Computed values

Within DFT (r2SCAN), BaSrTaN$_{3}$ [C2/c] is found to have a Sr quadrupolar coupling constant C$_{Q}$ (absolute value) of 55.3 MHz, a highest-frequency Sr NQR line of 8.87 MHz, a main component V$_{zz}$ of the EFG tensor at Ta of -12.8 ×10²¹ V/m², an asymmetry parameter of the electric field gradient at Ta of 0.74, a Ta quadrupolar coupling constant C$_{Q}$ (absolute value) of 981 MHz and a highest-frequency Ta NQR line of 198 MHz.

potassium aluminium sulfate [C2/m] was studied in DFT (r2SCAN), where its Al quadrupolar coupling constant C$_{Q}$ (absolute value) equals 1.70 MHz, its highest-frequency Al NQR line equals 0.481 MHz, its main component V$_{zz}$ of the EFG tensor at S equals -3.19 ×10²¹ V/m², its asymmetry parameter of the electric field gradient at S equals 0.26, its S quadrupolar coupling constant C$_{Q}$ (absolute value) equals 5.35 MHz and its highest-frequency S NQR line equals 2.70 MHz.

NbPdTe$_{5}$ [Pnma] was studied in r²SCAN+rVV10, where its Nb quadrupolar coupling constant C$_{Q}$ (absolute value) equals 36.5 MHz and its highest-frequency Nb NQR line equals 6.07 MHz.

Within DFT (r2SCAN), CsRu(PO4)2 [P-3] is found to have a Ru quadrupolar coupling constant C$_{Q}$ (absolute value) of 13.4 MHz, a highest-frequency Ru NQR line of 3.82 MHz, a main component V$_{zz}$ of the EFG tensor at P of -5.02 ×10²¹ V/m² and an asymmetry parameter of the electric field gradient at P of 0.01.